First-principles data

We ran r²SCAN on r²SCAN+rVV10 geometries on a surface Cu atom (bonded to 9 Cu, and to Cl and Mo of the adsorbate; 0.2 Å above the adsorbate-free surface's top heavy atom; one of 2 alike) beside the adsorbed product of the step MoO2Cl2 → MoOCl2* + O* on clean Cu(111) (θ = 1.14 nm⁻²) (remark: not fully relaxed in its magnetic state; the product may have lower forms) and found that its Bader charge on Cu in the ground state is 0.14 e, its final-state Bader charge of Cu, including the core-hole charge is 0.65 e and its initial-state ΔBE(Cu 2p3/2) range across like atoms (max − min) is 0.14 eV.